Simulation summary

When Se substituting for Te in Y4As3Te in Pmmm (1 in 4) is calculated with r2SCAN, the substitutional energy is -1.16 eV.